Calculated properties

When YCaNa3Te4 (space group P-43m) is calculated with GGA-PBEsol (remark: without LO-TO splitting), the highest optical phonon frequency at Γ is 223 cm-1.
When ZnHgSSe (space group R3m) (biaxially strained by +3% in the (0001) plane) is calculated with r²SCAN (remark: without LO-TO splitting), the highest optical phonon frequency at Γ is 263 cm-1.